## SnHfSi4Ge6 (space group C222, orthorhombic)
GGA-PBE results
remark: doubtful: the gap is so narrow that the bands may be crossed or inverted
computed smallest direct gap: 0.207 eV

## fcc copper
MS2 results
density of states within about 0.2 eV of the Fermi level: 0.292 states/eV per atom
mean Fermi velocity: 11.07 10⁵ m/s

## BiSbSe3, sheet, +2% uniaxial strain along a shortest lattice vector
DFT-LDA results
computed smallest direct gap: 1.056 eV

## ZnCdO2 (space group Pmc21, orthorhombic), ε_[001] = +1%, uniaxial
B3LYP results
computed band gap: 1.90 eV

## LuRh2Mn (space group Fm-3m, cubic)
PET-OMat-S (machine-learned potential) results
lowest optical phonon at the zone centre (negative if imaginary): 143.0 cm⁻¹

## FeVC (space group P3m1, trigonal), ε_[0001] = -0.8%, uniaxial
revPBE results
density of states within about 0.2 eV of the Fermi level: 0.921 states/eV per atom
mean Fermi velocity: 2.243 10⁵ m/s
spin polarisation near the Fermi level: 21.11 %
largest spin moment on one atom: 1.297 μB
energy relative to the unstrained cell: 0.637 meV/atom
uniaxial stress, positive in tension: -2.231 GPa

## AlIn3As4 (space group P-43m)
vdW-DF-C09 results
lowest optical phonon at the zone centre (negative if imaginary): 45.37 cm⁻¹

## InGaNAs (space group P3m1)
r²SCAN results
lattice constant a: 3.687 Å
lattice constant c: 6.474 Å
density: 5.960 g/cm³
mean distance to the nearest neighbour: 2.244 Å

## Ti2CaBaO6 (space group Fm-3m, cubic), under biaxial strain of +3% in the (110) plane, other dimensions fixed
HSEsol results
computed band gap: 3.04 eV

## Mo2SSe3, freestanding sheet
RPBE results
remark: doubtful
electron affinity: 3.54 eV

## Mo2VCsO8 (space group P-3m1, trigonal)
PBE+U results
net moment: 0.17 μB per atom

## ZrWSe4, freestanding sheet
vdW-DF-C09 results
density of states within about 0.2 eV of the Fermi level: 0.503 states/eV per atom

## Ag3Li (space group P63/mmc, hexagonal), (0001) biaxial strain, ε = +2%
MS2 results
remark: doubtful: it includes the strain energy of another functional's geometry
energy relative to the unstrained cell: 3.458 meV/atom

## Al2SeS (space group P3m1), P3m1 order with 33% unlike pairs
PBE+D3(BJ) results
volume: 22.9 Å³ per atom

## NbTiSr2O6 (space group P4/mmm, tetragonal), ε_[100] = -1.6%, uniaxial
MACE-MPA-0 (machine-learned potential) results
volume: 12.9 Å³ per atom

## ZrNBr (space group Pmmn)
HSE06@PBE results
computed smallest direct gap: 3.105 eV

## NbWO5 (space group I4mm), on the lattice of ZrWO5
r²SCAN results
density of states within about 0.2 eV of the Fermi level: 0.294 states/eV per atom

## Mn2LaBa3O8 (space group Amm2, orthorhombic)
r²SCAN results
net moment: 0.50 μB per atom

## SnNaCsF6 (space group P3m1, trigonal)
DFT-LDA results
computed smallest direct gap: 5.253 eV

## Al2PAs (space group R3m, rhombohedral), (0001) biaxial strain, ε = +1.2%
HSE06@PBE results
computed band gap: 2.15 eV

## Co2PdNi (space group P21/m)
MACE-MPA-0 (machine-learned potential) results
remark: without LO-TO splitting
top optical phonon: 262 cm⁻¹

## CrInAg2F7 (space group Imma, orthorhombic)
PBE+U results
volume: 15.7 Å³ per atom

## Ge3Si (space group P-4m2, tetragonal), ε_[100] = +0.75%, uniaxial
Tersoff (force field) results
lowest optical phonon at the zone centre (negative if imaginary): 167.9 cm⁻¹

## AlGaInN3 (space group P3m1, trigonal)
PBE0 results
computed band gap: 2.67 eV